DFT results

TASK gives a Si dangling bond with two Ge back bonds and one O back bond near the interface between a HfO2/SiO2 stack and Si0.75Ge0.25(001) strained to the Si lattice constant (d = 0.4 Å from interface 4 into Si0.75Ge0.25, lower Si0.75Ge0.25(001)/SiO2 interface) (remark: one site in one model; one charge is only metastable; the same calculation in HSE06 failed its lab check on Si and SiC) a thermodynamic charge-state transition energy (+1/0) from the valence band top of Si0.75Ge0.25 of -0.43 eV.